Ba2MgAu3Ge4 (space group P-4m2), Si substituting for Ge (site 1 of 3), 1 in 16 by r2SCAN+D3(BJ)-ATM+SOC (remark: doubtful: it includes the strain energy of another functional's geometry) → ΔE_sub 0.1 eV
PdNi3 (space group C2/m), (010) surface, 5.2 Å film by DFT (r2SCAN) → magnetization M 0.7 μB per atom
SmNi2Si2 (space group I4/mmm) by DFT (r2SCAN) → magnetization M 1.2 μB per atom
HfTa2N (space group P4/nmm) by hybrid DFT (HSE06) (remark: doubtful: it includes the strain energy of another functional's geometry) → formation energy per atom -0.9 eV/atom
TiMo3STe7 (space group Pm), bromine substitutional on tellurium (site 1 of 7), 1 in 14 by PET-MAD-S 1.6 (machine-learned potential) (remark: doubtful: it includes the strain energy of another functional's geometry) → ΔE_sub 0.2 eV
ZrICl (space group C2/m), two-dimensional crystal, 2 layers by HISS → calculated lowest direct bandgap 1.348 eV
BaCuP2O7 (space group P-1), neutral oxygen-site vacancy (site 6 of 7), 44-atom cell by DD-r2SCANH → calculated widest band gap in the vicinity of the Fermi level 4.293 eV, calculated E_LUMO − E_HOMO 4.293 eV, total spin moment ms of the cell 4 μB, largest atomic spin magnetic moment 0.850 μB
In2Al2AsSb3 (space group C2), silicon substitutional on indium, 1 in 8 by DFT-PBEsol → calculated widest band gap in the vicinity of the Fermi level 0.235 eV, calculated E_LUMO − E_HOMO 0.000 eV
V3Cr5 (space group P4/mmm) by PET-OMat-S (machine-learned potential) → shear modulus (VRH average) 70.28 GPa, Hill-averaged Young's modulus 190.1 GPa, stiffness matrix element C11 383.3 GPa, stiffness matrix element C12 131.1 GPa, stiffness matrix element C13 131.9 GPa, stiffness matrix element C33 374.4 GPa
1T-NbTe2 (space group P-3m1), two-dimensional crystal, 1 layer by r2SCAN+D3(BJ) → calculated energy band gap 0.0 eV; vs experiment: bulk NbTe2 (phase not stated): band gap 0 eV (metallic, no gap)
purple plague (AuAl2) (space group Fm-3m), magnesium substitutional on gold, 1 in 8 by DFT (r2SCAN) → density of states within about 0.4 eV of the Fermi energy 0.265 states/eV per atom
Pt10CuAg (space group Cm) by TM → density of states within about 0.4 eV of the Fermi energy 1.373 states/eV per atom
LaSnO (space group P4/nmm), (100) surface plane, 8.1 Å film by HSEsol → density of states within about 0.2 eV of the Fermi energy 0.188 states/eV per atom
BaIr2B2 (space group I4/mmm), chlorine substitutional on boron, 1 in 10 by DFT-PBEsol → density of states within about 0.4 eV of the Fermi energy 0.324 states/eV per atom
Mo2CoNi2Si4 (space group P-3m1), (10-10) surface plane, 9.8 Å film by HSEsol (remark: doubtful: it includes the strain energy of another functional's geometry) → γ_surf 1.7 J/m2
Sc3Rh (space group Pnma) by DFT (r2SCAN) → cell volume per atom 21 A^3/atom
Cd2Hg3S3Se2 (space group Imm2) by Stillinger-Weber (force field) → cell volume per atom 26 A^3/atom
L12 NbRu3 (space group Pm-3m) by hybrid DFT (HSE06) → density of states within about 0.4 eV of the Fermi energy 0.845 states/eV per atom
MgAu2Sn (space group P4/mmm) by SCAN → density of states within about 0.4 eV of the Fermi energy 0.310 states/eV per atom
ScNiCuSn (space group F-43m) by DFT-PBEsol → density of states within about 0.4 eV of the Fermi energy 0.416 states/eV per atom
NbCoAl (space group Amm2), neutral Co-on-Al antisite (next to 4 Al, 2 Co and 6 Nb), 36-atom cell, from the pure elements by DFT (r2SCAN) → E_f 1.0 eV
Ba3Sr2Pd (space group Immm), (100) surface plane, 8.7 Å film by DFT (r2SCAN) → density of states within about 0.2 eV of the Fermi energy 0.988 states/eV per atom
Sr2MgAg (space group P4/mmm), (110) surface plane, 11.1 Å film by mBEEF (remark: doubtful: it includes the strain energy of another functional's geometry) → γ_surf 0.4 J/m2
Ti2FeIn (space group P4/mmm), (110) surface plane, 4.1 Å film by MS-B86bl → calculated energy band gap 0.0 eV